## monoclinic C₁₀H₁₂N₄O₃ (No. 4)
r²SCAN+rVV10 results
electron effective mass in a direction tilted 18 degrees from the c axis: 3.3 m_0
effective electron mass at 18° to the a* axis: 7.9 m_0

## triclinic Br4 I3 Se1 V3 (No. 1)
r²SCAN+U+rVV10 results
electron effective mass in a direction tilted 19 degrees from the c axis: 3.2 m_0
electron effective mass at 19° from the normal to the ac plane: 4.1 m_0
electron effective mass me* at 3° from a: 28 m_0